First-principles data

- polar o-phase (Pca21) Hf$_{0.5}$Zr$_{0.5}$O$_{2}$ (111) film with 5 layers of metal ions and vacuum on both sides, P along c, Hf and Zr ordered on alternate planes, adsorption of 1 × (F⁻ on the positive side, H⁺ on the negative side) per 45 Å²: r2SCAN+rVV10 (remark: the same calculation in HSE06 missed its lab check; sensitive to the arrangement of H; the k-mesh can miss a band edge) ionisation energy (from the bulk band edge, polarization's positive face) 7.62 eV, ionisation energy (from the bulk band edge, polarization's negative face) 6.43 eV
- a free-standing (-101) film of 8 cation layers cut from monoclinic (P21/c) ZrO2, bare: one-shot HSE06 on r2SCAN+rVV10 orbitals and geometries (remark: not checked against measurements; the k-mesh can miss a band edge) ionisation energy (mean of both faces) 7.47 eV, electron affinity (mean of both faces) 1.92 eV, theoretical band gap (counting any surface states) 5.55 eV
- freestanding (001)-oriented nonpolar Pbcn HfO$_{2}$ thin film with a thickness of 8 cation layers, indexed with a = 4.9 Å, b = 5.7 Å, c = 5.2 Å, no adsorbates: r2SCAN+rVV10 (remark: not checked against measurements; the k-mesh can miss a band edge) ionisation energy (mean of both faces) 6.84 eV, electron affinity (mean of both faces) 2.71 eV, theoretical band gap (counting any surface states) 4.13 eV